Calculated properties

α-cristobalite SiO2(101) surface with 2.4 OSi(CH3)3 and 2.4 OH groups per nm², C atom (in a molecule with no bond to the surface; bonded to H and 2 O) of intact adsorbed HCOOH, areal coverage of 0.61 per square nanometer; r2SCAN ΔSCF on r2SCAN+rVV10 geometries (remark: its lab check passed, but had no case like this; one of several forms of this termination; at best metastable, as a reacted form is lower; less sure, as electrons probably drifted into a level that the hole pulls down); core-level C 1s binding energy (from the vacuum level of the adsorbate-free surface, calibrated to one measured line) 294.37 eV